DFT results

Q: What does r2SCAN on r2SCAN+rVV10 geometries give for an unsupported (011) nanosheet comprising 8 cationic layers of orthorhombic Pca21-HfO2 (polar axis along c, 1×2 cell, OH⁻ added to the positive face and H⁺ to the negative face, 3 of each per 74 Å² cell) (remark: not checked against measurements; includes the effect of the field from its faces' net charge; the bare film is only metastable; it may have no barrier to the lower form; only metastable)?
A: The H2O uptake energy of the bare film, normalised to the number of charge pairs placed on its faces (negative if favourable) is -2.445 eV.

Task: estimate the HSE06 on r2SCAN+rVV10 geometries result for a freestanding (001)-oriented tetragonal Hf0.5Zr0.5O2 (P42/nmc) thin film with a thickness of 6 cation layers (indices defined for lattice constants 3.6, 3.6, 5.2 Å, hafnium and zirconium occupying alternate planes, double-sided adsorption with 4 H2O per side in a 26 Å² cell) (remark: the same calculation in r2SCAN+rVV10 missed its lab check; the bare film is only metastable; it may have no barrier to the lower form; only metastable).
Answer: binding energy per adsorbed H2O relative to the pristine film (negative for favorable binding) -0.709 eV

Task: estimate the LDA on r2SCAN+rVV10 geometries result for a free-standing (011) film of 8 cation layers cut from polar orthorhombic (Pca21) ZrO2 (polar axis c, with 3 H2O taken up on each face and 1 × (H⁺ taken off on the positive face and H⁺ added on the negative face) per 38 Å² cell) (remark: not checked against measurements; the bare film is only metastable).
Answer: total adsorption energy E_ads of H2O per cell, referenced to the clean film (negative = exothermic) -10.866 eV